First-principles data

DFT (PBE) gives the In_Ti defect (site 2 of 2) in titanium orthosilicate in P2, no. 3 (1/6 substitution) an energy of substitution of 7.42 eV.
Experiment gives Pd (fcc, Fm-3m) a mean surface energy of 2.1 J/m². DFT (PBEsol) predicts that the (001) palladium surface in Fm3̄m, no. 225 (slab thickness = 9.7 Å) has a specific surface energy of 1.89 J m⁻².
Experimentally, ZnI2 (I41/acd) has a band gap of 4.75 eV. DFT-LDA predicts that ZnI2 in P-3m1 has a computed electronic band gap of 1.70 eV.
HSE06@PBE predicts that the (010) surface of In2GaP2As in Imm2 (18.3 Å film) has a computed electronic band gap of 1.60 eV.
DFT-LDA gives the Pd_Cr defect in thiospinel magnesium thiochromite (x_Pd = 25%) (remark: doubtful: the moment doesn't fit the electron count, so bands are partly filled on this k-mesh) a net spin magnetic moment per cell of 8.392 μB and a maximum local spin moment of 2.646 μB.
DFT (PBEsol) gives the (010) beta-tungsten diphosphide surface (slab thickness = 22.3 Å) a density of states within about 0.2 eV of the Fermi energy of 0.289 states/eV per atom.
HSE03 predicts that the (010) PtPdSe₄ surface in P2₁/c, no. 14 (slab thickness = 11.6 Å) (remark: doubtful: the step to a band edge, which was taken from another method's bands, may not hold here) has a computed electronic band gap of 0.00 eV.
revPBE gives the (101̄0) ε-tantalum mononitride surface in P6̄2m, no. 189 (slab thickness = 7.4 Å) a density of states within about 0.2 eV of the Fermi energy of 0.369 states/eV per atom.
hybrid DFT (HSE06) gives the (112̄0) In₂AlP₃ surface in P3m1, no. 156 (slab thickness = 4.1 Å) an E_vac − E_VBM of 6.07 eV.
DFT (PBEsol) predicts that the (110) surface of NbRu2Al in Fm-3m (4.4 Å film) has a density of states within about 0.2 eV of the Fermi energy of 0.846 states/eV per atom.
LAK predicts that the (100) ordered Cd₀.₄Hg₀.₆Se₀.₂Te₀.₈ surface in Imm2, no. 44 (slab thickness = 6.8 Å) (remark: doubtful: it includes the strain energy of another functional's geometry) has a specific surface energy of 0.22 J m⁻².
PBEsol0 predicts that a neutral Mo-on-S antisite (next to 2 Mo and 1 W) in a sheet of W2MoS6 (27-atom cell) (remark: doubtful) has an E_vac − E_VBM of 6.38 eV.
GFN1-xTB (tight binding) gives Ga4AsP3 in P-43m a modulus of rigidity (Hill average) of 36.07 GPa, an aggregate Young's modulus Y (VRH) of 91.60 GPa, an energy of mixing ΔE_mix (reference states: GaP and GaAs, both in space group F4̄3m) of -15.86 meV per atom, a polycrystalline Poisson's ratio ν (Hill average) of 0.270, a theoretical Vickers hardness (Hv, empirical model) of 5.447 GPa and a longitudinal acoustic velocity (polycrystalline average) of 5.306 km/s.
MACE-MPA-0 (machine-learned potential) predicts that IrNiGe₂ in Pmn2₁, no. 31 has a lowest optical phonon frequency at Γ (imaginary shown as negative) of 74.34 cm⁻¹.
DFT-LDA gives ordered MgSn₀.₅Si₀.₅N₂ in Pc, no. 7 a CBM effective mass of 0.27 m₀.
PET-OMat-S (machine-learned potential) gives CoNiCu in Imm2 a volume of 11.1 Å³ per atom.
DFT (PBE) predicts that the (100) TiCoSi surface in Pnma, no. 62 (slab thickness = 6.1 Å) has a work function φ of 4.62 eV.
PET-MAD-S 1.6 (machine-learned potential) predicts that the Se_P defect in KTiPBr₂ in P6̄m2, no. 187 (1/7 substitution) has an energy of substitution of -1.36 eV.
MACE-MPA-0 (machine-learned potential) predicts that the (110) vacancy-ordered double perovskite cesium hexachlorohafnate surface (slab thickness = 10.9 Å) has a specific surface energy of 0.09 J m⁻².
DFT-LDA gives a (112̄0) surface slab of niobium mononitride (about 9 Å thick, with tantalum in place of the outermost niobium) a density of states within about 0.2 eV of the Fermi energy of 0.555 states/eV per atom.
r²SCAN+rVV10 predicts that the (110) CoNiSi₂ surface in Pmm2, no. 25 (slab thickness = 8.6 Å) (remark: doubtful) has a work function φ of 5.01 eV.
PBE+D3(BJ) gives a 2D sheet of ordered Sb₂S₀.₅SeTe₁.₅ in Cm, no. 8 (1 layer thick) an average nearest-neighbor distance of 2.869 Å, a thickness d from the bottommost to the topmost atom of 7.352 Å, a lattice parameter a of 4.097 Å and a cell length b of 7.070 Å.
AM05 gives the Bi_Te defect in ordered GeTe₀.₂₅Se₀.₇₅ in R3m, no. 160 (1/4 substitution) (remark: doubtful: it includes the strain energy of another functional's geometry) an energy of substitution of 0.99 eV.
DFT (PBEsol) predicts that the V_Al (q = 0) defect (site 3 of 3) in ScAl₃O₆ in R3, no. 146 (40 atoms/cell) has an avg. 1NN radial relaxation around the defect (+ outward, − inward) of 0.183 Å and a largest host-atom relaxation distance of 0.374 Å.